r2SCAN predicts that cubic BiLa4Sb3 (space group Pm-3m, no. 221) (uniaxial strain ε = -1.5% along [001]) has a calculated bandgap energy of 0.0 eV.

GW (G0W0@PBE) predicts that trigonal AlGa2PAs2 (space group P3m1, no. 156) (biaxial ε∥ = -0.75%, (11-20) plane) has a calculated bandgap energy of 1.6 eV.

PBE+D3 gives an atomically thin sheet of ordered In0.75Ga0.25Te0.5Se0.5 (uniaxially strained in-plane by +2%, normal to a shortest lattice vector) a calculated bandgap energy of 1.3 eV.

HSE06@PBE predicts that defect chalcopyrite Ga2CdTe4 has a calculated bandgap energy of 1.7 eV.